Relaxed structures from a DFT study of Cu substituting for Co at the Σ9 (221)[1-10] symmetric tilt grain boundary in fluorite CoSi2

They can include metastable forms and reference structures, such as a clean host or a free molecule. Learned potentials proposed many of the starting structures, and made any amorphous part.

A periodic cell (Co83CuSi168), relaxed in r2SCAN with the first 42 atoms held:
252
Lattice="11.276 0 0 0 11.276 0 0 0 24.9794" pbc="T T T"
Si 0.94 6.16 0.242
Si 4.698 6.16 0.242
Si 8.457 6.16 0.242
Co 2.819 4.987 0.597
Co 6.578 4.987 0.597
Co 10.336 4.987 0.597
Si 0.94 3.656 0.816
Si 4.698 3.656 0.816
Si 8.457 3.656 0.816
Si 2.819 9.243 1.074
Si 6.578 9.243 1.074
Si 10.336 9.243 1.074
Co 0.94 8.095 1.354
Co 4.698 8.095 1.354
Co 8.457 8.095 1.354
Si 2.819 6.859 1.876
Si 6.578 6.859 1.876
Si 10.336 6.859 1.876
Si 0.94 1.265 1.994
Si 4.698 1.265 1.994
Si 8.457 1.265 1.994
Si 0.94 6.903 22.986
Si 4.698 6.903 22.986
Si 8.457 6.903 22.986
Si 2.819 1.221 23.104
Si 6.578 1.221 23.104
Si 10.336 1.221 23.104
Co 0.94 2.457 23.626
Co 4.698 2.457 23.626
Co 8.457 2.457 23.626
Si 2.819 3.605 23.905
Si 6.578 3.605 23.905
Si 10.336 3.605 23.905
Si 0.94 9.294 24.164
Si 4.698 9.294 24.164
Si 8.457 9.294 24.164
Co 2.819 10.625 24.382
Co 6.578 10.625 24.382
Co 10.336 10.625 24.382
Si 0.94 0.522 24.738
Si 4.698 0.522 24.738
Si 8.457 0.522 24.738
Co 2.82 0.005 2.101
Co 6.578 0.003 2.104
Co 10.337 0.005 2.101
Si 2.819 4.386 2.748
Si 6.578 4.385 2.748
Si 10.338 4.386 2.748
Si 0.94 9.986 2.712
Si 4.698 9.985 2.714
Si 8.458 9.985 2.714
Co 0.94 3.138 3.117
Co 4.699 3.136 3.109
Co 8.458 3.136 3.109
Si 2.82 1.873 3.574
Si 6.579 1.872 3.573
Si 10.337 1.873 3.575
Si 0.941 7.503 3.61
Si 4.698 7.502 3.613
Si 8.459 7.503 3.613
Co 2.818 6.269 4.07
Co 6.579 6.271 4.071
Co 10.339 6.27 4.07
Si 2.82 10.669 4.409
Si 6.58 10.665 4.411
Si 10.341 10.669 4.409
Si 0.941 5.005 4.51
Si 4.7 5.006 4.494
Si 8.458 5.006 4.494
Co 0.943 9.419 4.876
Co 4.698 9.417 4.881
Co 8.464 9.418 4.881
Si 0.944 2.535 5.366
Si 4.703 2.527 5.354
Si 8.461 2.527 5.354
Si 2.822 8.159 5.381
Si 6.582 8.162 5.376
Si 10.341 8.159 5.381
Co 2.824 1.264 5.766
Co 6.583 1.261 5.764
Co 10.342 1.264 5.766
Si 0.946 0.009 6.221
Si 4.704 0.008 6.221
Si 8.463 0.009 6.222
Si 2.834 5.639 6.255
Si 6.583 5.643 6.266
Si 10.333 5.64 6.255
Co 4.705 4.383 6.718
Co 8.463 4.383 6.718
Co 0.946 4.392 6.753
Si 2.832 3.116 7.132
Si 6.585 3.117 7.13
Si 10.337 3.116 7.133
Si 0.947 8.789 7.085
Si 4.703 8.778 7.096
Si 8.467 8.778 7.097
Co 2.821 7.514 7.599
Co 6.586 7.526 7.588
Co 10.35 7.515 7.599
Si 2.828 0.647 7.993
Si 6.587 0.644 7.991
Si 10.347 0.647 7.994
Si 0.947 6.294 7.992
Si 4.717 6.268 8.045
Si 8.455 6.269 8.045
Co 0.95 10.654 8.421
Co 4.707 10.658 8.42
Co 8.469 10.659 8.42
Si 0.949 3.744 8.915
Si 4.717 3.771 8.904
Si 8.457 3.771 8.904
Si 2.832 9.43 8.874
Si 6.589 9.426 8.878
Si 10.345 9.43 8.874
Co 2.826 2.515 9.393
Co 6.588 2.511 9.386
Co 10.35 2.515 9.394
Si 0.951 1.253 9.747
Si 4.71 1.262 9.745
Si 8.467 1.262 9.746
Si 2.878 6.969 9.755
Si 6.588 6.955 9.76
Si 10.299 6.968 9.755
Co 4.717 5.672 10.327
Co 8.458 5.672 10.328
Si 2.904 4.365 10.53
Si 6.588 4.404 10.484
Si 10.272 4.365 10.531
Cu 0.95 5.637 10.462
Si 0.952 10.063 10.616
Si 4.71 10.057 10.618
Si 8.47 10.057 10.618
Co 2.834 8.812 11.137
Co 6.591 8.832 11.147
Co 10.347 8.812 11.136
Si 4.726 7.671 11.427
Si 8.456 7.671 11.427
Si 0.953 7.73 11.492
Si 2.83 1.978 11.695
Si 6.589 1.99 11.681
Si 10.348 1.978 11.696
Co 0.951 0.652 11.896
Co 4.707 0.653 11.895
Co 8.471 0.653 11.895
Si 2.832 10.748 12.254
Si 10.348 10.748 12.254
Si 6.589 10.764 12.257
Si 6.594 5.079 12.739
Si 2.841 5.066 12.765
Si 10.347 5.066 12.765
Co 0.955 6.261 13.087
Co 4.716 6.261 13.083
Co 8.47 6.261 13.083
Si 2.843 7.584 13.307
Si 6.592 7.593 13.302
Si 10.341 7.584 13.307
Si 0.955 2.012 13.586
Si 4.715 2.011 13.583
Si 8.471 2.011 13.584
Co 2.836 3.148 13.893
Co 10.349 3.147 13.893
Co 6.592 3.157 13.867
Si 0.953 4.389 14.381
Si 4.715 4.393 14.374
Si 8.468 4.393 14.374
Si 2.834 9.986 14.482
Si 6.591 9.982 14.479
Si 10.348 9.986 14.482
Co 0.953 11.243 14.595
Co 4.715 11.245 14.593
Co 8.466 11.245 14.594
Si 2.832 1.258 15.223
Si 6.59 1.266 15.217
Si 10.348 1.258 15.223
Si 0.953 6.867 15.244
Si 4.714 6.87 15.237
Si 8.469 6.87 15.237
Co 2.831 8.114 15.594
Co 6.59 8.116 15.597
Co 10.349 8.114 15.594
Si 2.832 3.76 16.13
Si 6.59 3.761 16.119
Si 10.348 3.76 16.13
Si 0.951 9.38 16.066
Si 4.71 9.381 16.066
Si 8.468 9.381 16.066
Co 0.951 4.993 16.574
Co 4.71 4.995 16.569
Co 8.468 4.995 16.569
Si 0.95 0.592 16.907
Si 4.71 0.593 16.905
Si 8.466 0.593 16.906
Si 2.83 6.257 16.998
Si 6.588 6.257 16.998
Si 10.346 6.257 16.998
Co 2.829 1.841 17.386
Co 6.587 1.844 17.381
Co 10.345 1.841 17.387
Si 2.828 8.733 17.843
Si 6.586 8.734 17.844
Si 10.345 8.733 17.843
Si 0.948 3.104 17.887
Si 4.707 3.107 17.884
Si 8.466 3.107 17.884
Co 0.947 9.998 18.253
Co 4.706 9.999 18.253
Co 8.464 9.999 18.253
Si 2.825 11.25 18.72
Si 6.584 11.253 18.717
Si 10.343 11.25 18.72
Si 0.947 5.633 18.763
Si 4.706 5.632 18.761
Si 8.464 5.632 18.761
Co 2.826 6.886 19.219
Co 6.584 6.886 19.219
Co 10.342 6.886 19.219
Si 2.824 2.505 19.597
Si 6.583 2.505 19.594
Si 10.341 2.505 19.597
Si 0.945 8.151 19.628
Si 4.704 8.152 19.628
Si 8.462 8.152 19.628
Co 0.944 3.765 20.099
Co 4.703 3.765 20.097
Co 8.461 3.765 20.097
Si 0.943 10.632 20.476
Si 4.702 10.633 20.476
Si 8.46 10.633 20.476
Si 2.822 5.016 20.571
Si 6.581 5.016 20.571
Si 10.34 5.016 20.571
Co 2.821 0.62 20.91
Co 6.58 0.621 20.908
Co 10.339 0.62 20.91
Si 0.941 1.852 21.367
Si 4.7 1.852 21.367
Si 8.459 1.853 21.367
Si 2.822 7.505 21.405
Si 6.58 7.505 21.405
Si 10.339 7.505 21.405
Co 0.941 8.771 21.87
Co 4.7 8.771 21.87
Co 8.459 8.771 21.87
Si 2.82 10.015 22.235
Si 6.579 10.016 22.235
Si 10.337 10.015 22.235
Si 0.941 4.343 22.264
Si 4.7 4.343 22.263
Si 8.459 4.343 22.263
Co 2.82 5.639 22.875
Co 6.578 5.639 22.876
Co 10.337 5.639 22.875

A periodic cell (Co83CuSi168), relaxed in r2SCAN with the first 42 atoms held:
252
Lattice="11.276 0 0 0 11.276 0 0 0 24.9794" pbc="T T T"
Si 0.94 6.16 0.242
Si 4.698 6.16 0.242
Si 8.457 6.16 0.242
Co 2.819 4.987 0.597
Co 6.578 4.987 0.597
Co 10.336 4.987 0.597
Si 0.94 3.656 0.816
Si 4.698 3.656 0.816
Si 8.457 3.656 0.816
Si 2.819 9.243 1.074
Si 6.578 9.243 1.074
Si 10.336 9.243 1.074
Co 0.94 8.095 1.354
Co 4.698 8.095 1.354
Co 8.457 8.095 1.354
Si 2.819 6.859 1.876
Si 6.578 6.859 1.876
Si 10.336 6.859 1.876
Si 0.94 1.265 1.994
Si 4.698 1.265 1.994
Si 8.457 1.265 1.994
Si 0.94 6.903 22.986
Si 4.698 6.903 22.986
Si 8.457 6.903 22.986
Si 2.819 1.221 23.104
Si 6.578 1.221 23.104
Si 10.336 1.221 23.104
Co 0.94 2.457 23.626
Co 4.698 2.457 23.626
Co 8.457 2.457 23.626
Si 2.819 3.605 23.905
Si 6.578 3.605 23.905
Si 10.336 3.605 23.905
Si 0.94 9.294 24.164
Si 4.698 9.294 24.164
Si 8.457 9.294 24.164
Co 2.819 10.625 24.382
Co 6.578 10.625 24.382
Co 10.336 10.625 24.382
Si 0.94 0.522 24.738
Si 4.698 0.522 24.738
Si 8.457 0.522 24.738
Co 2.82 0.002 2.102
Co 6.578 0.002 2.102
Co 10.337 0.002 2.103
Si 2.82 4.381 2.748
Si 6.578 4.381 2.748
Si 10.337 4.381 2.748
Si 0.941 9.982 2.715
Si 4.699 9.982 2.713
Si 8.458 9.982 2.714
Co 0.94 3.135 3.108
Co 4.699 3.135 3.109
Co 8.458 3.135 3.109
Si 2.82 1.87 3.574
Si 6.579 1.871 3.57
Si 10.338 1.87 3.574
Si 0.941 7.497 3.614
Si 4.699 7.494 3.613
Si 8.458 7.495 3.614
Co 2.819 6.263 4.072
Co 6.579 6.261 4.073
Co 10.338 6.263 4.072
Si 2.822 10.661 4.409
Si 6.581 10.659 4.407
Si 10.339 10.661 4.41
Si 0.941 4.998 4.504
Si 4.699 4.998 4.503
Si 8.46 4.998 4.504
Co 0.944 9.411 4.882
Co 4.703 9.409 4.879
Co 8.46 9.409 4.879
Si 0.945 2.522 5.354
Si 4.702 2.521 5.354
Si 8.463 2.521 5.354
Si 2.823 8.149 5.381
Si 6.582 8.147 5.382
Si 10.34 8.149 5.381
Co 2.825 1.256 5.762
Co 6.583 1.256 5.757
Co 10.342 1.257 5.763
Si 0.946 0 6.22
Si 4.705 0 6.211
Si 8.462 0.001 6.211
Si 2.822 5.624 6.264
Si 6.583 5.62 6.267
Si 10.344 5.624 6.265
Co 0.946 4.367 6.73
Co 4.698 4.367 6.729
Co 8.469 4.367 6.73
Si 2.824 3.101 7.148
Si 6.584 3.108 7.126
Si 10.345 3.101 7.149
Si 0.947 8.758 7.094
Si 4.708 8.755 7.092
Si 8.463 8.755 7.092
Co 2.828 7.495 7.594
Co 6.586 7.492 7.597
Co 10.343 7.495 7.594
Si 2.836 0.628 7.978
Si 6.588 0.632 7.978
Si 10.34 0.628 7.978
Si 0.948 6.247 8.068
Si 4.707 6.244 8.071
Si 8.466 6.244 8.072
Co 0.951 10.646 8.416
Co 4.711 10.644 8.405
Co 8.466 10.644 8.406
Si 0.949 3.763 8.917
Si 4.699 3.752 8.917
Si 8.476 3.752 8.918
Si 2.838 9.408 8.851
Si 6.589 9.406 8.856
Si 10.34 9.408 8.852
Co 2.813 2.474 9.418
Co 6.588 2.499 9.37
Co 10.364 2.474 9.419
Si 0.951 1.236 9.707
Si 4.718 1.245 9.729
Si 8.459 1.246 9.728
Si 2.83 6.921 9.761
Si 6.588 6.921 9.764
Si 10.346 6.921 9.761
Co 0.949 5.627 10.374
Co 4.706 5.628 10.377
Co 8.469 5.628 10.379
Si 2.829 4.375 10.493
Si 6.588 4.369 10.491
Si 10.347 4.375 10.494
Si 0.952 9.999 10.572
Si 4.725 10.046 10.595
Si 8.455 10.046 10.595
Co 2.829 8.815 11.105
Co 6.59 8.811 11.118
Co 10.352 8.815 11.106
Si 0.953 7.652 11.403
Si 4.71 7.665 11.4
Si 8.471 7.665 11.401
Si 2.872 1.991 11.701
Si 6.589 1.988 11.674
Si 10.308 1.991 11.702
Co 4.721 0.656 11.883
Co 8.458 0.656 11.883
Cu 0.952 0.545 11.991
Si 6.59 10.745 12.239
Si 2.958 10.671 12.292
Si 10.222 10.673 12.292
Si 2.839 5.123 12.725
Si 6.597 5.118 12.727
Si 10.354 5.123 12.725
Co 0.958 6.295 13.088
Co 4.714 6.298 13.085
Co 8.477 6.297 13.085
Si 2.834 7.63 13.301
Si 6.594 7.623 13.296
Si 10.353 7.63 13.301
Si 0.956 2.047 13.626
Si 4.729 2.035 13.566
Si 8.458 2.035 13.566
Co 2.835 3.176 13.821
Co 10.352 3.175 13.822
Co 6.593 3.192 13.856
Si 0.955 4.429 14.364
Si 4.708 4.421 14.361
Si 8.477 4.421 14.361
Si 2.817 10.031 14.525
Si 6.592 10.007 14.477
Si 10.368 10.031 14.524
Co 4.716 11.273 14.586
Co 8.467 11.273 14.585
Co 0.954 0.027 14.665
Si 2.846 1.299 15.216
Si 6.591 1.292 15.208
Si 10.336 1.298 15.216
Si 0.955 6.893 15.242
Si 4.712 6.893 15.237
Si 8.473 6.894 15.237
Co 2.831 8.139 15.601
Co 6.592 8.138 15.596
Co 10.352 8.139 15.601
Si 2.834 3.779 16.098
Si 6.591 3.781 16.108
Si 10.349 3.779 16.099
Si 0.953 9.398 16.089
Si 4.713 9.404 16.064
Si 8.468 9.404 16.064
Co 0.952 5.007 16.561
Co 4.709 5.01 16.561
Co 8.471 5.011 16.561
Si 0.951 0.625 16.935
Si 4.712 0.614 16.904
Si 8.466 0.614 16.904
Si 2.829 6.273 16.994
Si 6.589 6.274 16.991
Si 10.35 6.274 16.994
Co 2.837 1.872 17.379
Co 6.588 1.865 17.374
Co 10.339 1.872 17.379
Si 6.587 8.749 17.844
Si 0.949 3.127 17.882
Si 4.712 3.13 17.881
Si 8.462 3.13 17.882
Si 10.346 8.75 17.851
Si 2.828 8.75 17.851
Co 0.948 10.017 18.267
Co 4.707 10.017 18.251
Co 8.465 10.017 18.251
Si 2.828 11.274 18.714
Si 6.585 11.271 18.714
Si 10.341 11.274 18.714
Si 0.948 5.641 18.755
Si 4.706 5.643 18.757
Si 8.466 5.643 18.757
Co 2.826 6.896 19.218
Co 6.585 6.897 19.215
Co 10.344 6.896 19.218
Si 2.826 2.517 19.594
Si 6.583 2.514 19.592
Si 10.341 2.517 19.594
Si 0.946 8.161 19.629
Si 4.705 8.164 19.624
Si 8.463 8.164 19.624
Co 0.944 3.774 20.098
Co 4.705 3.776 20.097
Co 8.46 3.776 20.097
Si 0.943 10.642 20.485
Si 4.702 10.64 20.476
Si 8.46 10.64 20.476
Si 2.823 5.024 20.569
Si 6.581 5.027 20.569
Si 10.34 5.024 20.569
Co 2.822 0.63 20.908
Co 6.58 0.628 20.907
Co 10.338 0.63 20.908
Si 0.941 1.86 21.366
Si 4.701 1.861 21.365
Si 8.458 1.861 21.365
Si 2.822 7.509 21.406
Si 6.58 7.509 21.404
Si 10.339 7.509 21.406
Co 0.941 8.774 21.873
Co 4.7 8.774 21.869
Co 8.459 8.774 21.869
Si 2.82 10.021 22.232
Si 6.578 10.021 22.232
Si 10.336 10.021 22.232
Si 0.942 4.346 22.264
Si 4.7 4.345 22.264
Si 8.459 4.346 22.264
Co 2.82 5.64 22.876
Co 6.578 5.641 22.876
Co 10.337 5.641 22.876

A periodic cell (Co83CuSi168), relaxed in r2SCAN with the first 42 atoms held:
252
Lattice="11.276 0 0 0 11.276 0 0 0 24.9794" pbc="T T T"
Si 0.94 6.16 0.242
Si 4.698 6.16 0.242
Si 8.457 6.16 0.242
Co 2.819 4.987 0.597
Co 6.578 4.987 0.597
Co 10.336 4.987 0.597
Si 0.94 3.656 0.816
Si 4.698 3.656 0.816
Si 8.457 3.656 0.816
Si 2.819 9.243 1.074
Si 6.578 9.243 1.074
Si 10.336 9.243 1.074
Co 0.94 8.095 1.354
Co 4.698 8.095 1.354
Co 8.457 8.095 1.354
Si 2.819 6.859 1.876
Si 6.578 6.859 1.876
Si 10.336 6.859 1.876
Si 0.94 1.265 1.994
Si 4.698 1.265 1.994
Si 8.457 1.265 1.994
Si 0.94 6.903 22.986
Si 4.698 6.903 22.986
Si 8.457 6.903 22.986
Si 2.819 1.221 23.104
Si 6.578 1.221 23.104
Si 10.336 1.221 23.104
Co 0.94 2.457 23.626
Co 4.698 2.457 23.626
Co 8.457 2.457 23.626
Si 2.819 3.605 23.905
Si 6.578 3.605 23.905
Si 10.336 3.605 23.905
Si 0.94 9.294 24.164
Si 4.698 9.294 24.164
Si 8.457 9.294 24.164
Co 2.819 10.625 24.382
Co 6.578 10.625 24.382
Co 10.336 10.625 24.382
Si 0.94 0.522 24.738
Si 4.698 0.522 24.738
Si 8.457 0.522 24.738
Co 2.82 0.006 2.094
Co 6.578 0.004 2.1
Co 10.337 0.004 2.101
Si 2.819 4.385 2.749
Si 6.578 4.383 2.748
Si 10.335 4.383 2.748
Si 0.941 9.985 2.713
Si 4.698 9.985 2.713
Si 8.457 9.985 2.712
Co 0.939 3.136 3.108
Co 4.699 3.136 3.108
Co 8.457 3.135 3.11
Si 2.819 1.872 3.573
Si 6.578 1.872 3.573
Si 10.337 1.872 3.574
Si 0.939 7.502 3.613
Si 4.698 7.501 3.613
Si 8.457 7.5 3.613
Co 2.819 6.27 4.074
Co 6.577 6.267 4.071
Co 10.336 6.268 4.071
Si 2.821 10.665 4.404
Si 6.579 10.664 4.407
Si 10.339 10.664 4.408
Si 0.94 5.004 4.496
Si 4.699 5.004 4.496
Si 8.457 5.003 4.498
Co 0.942 9.416 4.879
Co 4.7 9.415 4.878
Co 8.459 9.415 4.878
Si 0.944 2.525 5.354
Si 4.7 2.525 5.353
Si 8.46 2.524 5.357
Si 2.821 8.153 5.386
Si 6.581 8.155 5.38
Si 10.337 8.155 5.38
Co 2.822 1.258 5.76
Co 6.579 1.258 5.763
Co 10.342 1.258 5.763
Si 0.943 0.004 6.226
Si 4.702 0.004 6.225
Si 8.461 0.006 6.215
Si 2.822 5.641 6.268
Si 6.581 5.634 6.263
Si 10.338 5.634 6.264
Co 0.944 4.38 6.719
Co 4.701 4.379 6.718
Co 8.46 4.38 6.723
Si 2.823 3.115 7.128
Si 6.581 3.115 7.127
Si 10.341 3.115 7.128
Si 0.934 8.767 7.085
Si 4.713 8.767 7.084
Si 8.462 8.771 7.093
Co 2.824 7.515 7.611
Co 6.586 7.508 7.597
Co 10.338 7.508 7.598
Si 2.826 0.65 7.98
Si 6.581 0.64 7.988
Si 10.347 0.64 7.988
Si 0.937 6.255 8.054
Si 4.712 6.255 8.053
Si 8.462 6.254 8.067
Co 0.951 10.643 8.426
Co 4.702 10.643 8.425
Co 8.464 10.656 8.41
Si 2.826 9.443 8.793
Si 0.947 3.771 8.908
Si 4.702 3.771 8.908
Si 8.463 3.772 8.915
Si 6.596 9.418 8.863
Si 10.333 9.418 8.863
Co 2.826 2.501 9.382
Co 6.58 2.511 9.377
Co 10.347 2.511 9.377
Si 0.945 1.263 9.742
Si 4.708 1.263 9.741
Si 8.464 1.264 9.73
Si 2.825 6.884 9.742
Si 6.596 6.933 9.761
Si 10.33 6.932 9.761
Co 8.462 5.642 10.379
Co 0.952 5.65 10.355
Co 4.697 5.651 10.355
Si 2.825 4.374 10.493
Si 6.578 4.385 10.491
Si 10.347 4.385 10.492
Si 0.903 10.078 10.61
Si 4.75 10.078 10.609
Si 8.464 10.066 10.611
Co 6.59 8.831 11.13
Co 10.339 8.83 11.131
Cu 2.827 8.825 11.179
Si 0.887 7.639 11.413
Si 4.767 7.64 11.414
Si 8.464 7.675 11.417
Si 2.826 2.001 11.684
Si 6.577 1.993 11.676
Si 10.35 1.993 11.677
Co 0.944 0.646 11.894
Co 4.705 0.646 11.893
Co 8.463 0.674 11.882
Si 2.825 10.814 12.322
Si 6.605 10.765 12.258
Si 10.321 10.765 12.258
Si 2.84 5.086 12.734
Si 6.602 5.105 12.736
Si 10.356 5.105 12.737
Co 0.969 6.285 13.091
Co 4.71 6.284 13.091
Co 8.478 6.284 13.086
Si 6.602 7.608 13.309
Si 10.348 7.608 13.309
Si 2.838 7.535 13.427
Si 0.956 2.026 13.572
Si 4.718 2.025 13.572
Si 8.476 2.033 13.569
Co 2.837 3.171 13.862
Co 6.594 3.177 13.854
Co 10.355 3.177 13.855
Si 0.957 4.411 14.371
Si 4.715 4.41 14.371
Si 8.474 4.413 14.368
Si 2.835 9.983 14.499
Si 6.589 10.002 14.482
Si 10.356 10.002 14.482
Co 0.958 11.265 14.6
Co 4.71 11.265 14.6
Co 8.472 11.264 14.577
Si 2.834 1.284 15.217
Si 6.592 1.284 15.208
Si 10.351 1.284 15.208
Si 8.473 6.885 15.239
Si 0.954 6.88 15.254
Si 4.715 6.88 15.255
Co 2.834 8.128 15.643
Co 6.591 8.132 15.598
Co 10.353 8.133 15.598
Si 2.834 3.772 16.115
Si 6.594 3.773 16.112
Si 10.35 3.773 16.112
Si 0.952 9.399 16.075
Si 4.714 9.399 16.075
Si 8.471 9.399 16.061
Co 0.952 5.001 16.57
Co 4.713 5.001 16.57
Co 8.471 5.005 16.566
Si 0.952 0.608 16.906
Si 4.711 0.608 16.906
Si 8.469 0.606 16.897
Si 2.832 6.259 17.013
Si 6.591 6.267 16.997
Si 10.348 6.268 16.997
Co 2.83 1.856 17.382
Co 6.591 1.856 17.375
Co 10.345 1.856 17.375
Si 6.588 8.745 17.846
Si 10.347 8.745 17.846
Si 0.949 3.116 17.884
Si 4.71 3.116 17.884
Si 8.467 3.119 17.881
Si 2.829 8.747 17.871
Co 8.466 10.012 18.25
Co 0.945 10.014 18.26
Co 4.71 10.014 18.26
Si 2.827 11.264 18.718
Si 6.588 11.267 18.715
Si 10.342 11.267 18.716
Si 0.948 5.638 18.763
Si 4.707 5.638 18.764
Si 8.466 5.638 18.76
Co 2.827 6.89 19.23
Co 6.586 6.893 19.218
Co 10.344 6.894 19.218
Si 2.825 2.511 19.595
Si 6.585 2.51 19.592
Si 10.342 2.51 19.592
Si 0.945 8.159 19.629
Si 4.706 8.159 19.629
Si 8.464 8.161 19.625
Co 0.944 3.769 20.099
Co 4.705 3.769 20.099
Co 8.463 3.771 20.096
Si 0.943 10.639 20.481
Si 4.703 10.639 20.481
Si 8.461 10.638 20.475
Si 2.823 5.018 20.575
Si 6.582 5.021 20.57
Si 10.34 5.021 20.57
Co 2.822 0.626 20.909
Co 6.582 0.626 20.908
Co 10.338 0.626 20.908
Si 0.941 1.857 21.367
Si 4.701 1.857 21.367
Si 8.459 1.858 21.366
Si 2.822 7.508 21.412
Si 6.581 7.508 21.406
Si 10.339 7.508 21.406
Co 0.941 8.773 21.872
Co 4.7 8.773 21.872
Co 8.459 8.773 21.869
Si 2.82 10.02 22.234
Si 6.579 10.02 22.233
Si 10.337 10.02 22.233
Si 0.941 4.344 22.265
Si 4.701 4.344 22.265
Si 8.459 4.344 22.263
Co 2.82 5.64 22.88
Co 6.578 5.64 22.876
Co 10.337 5.64 22.876
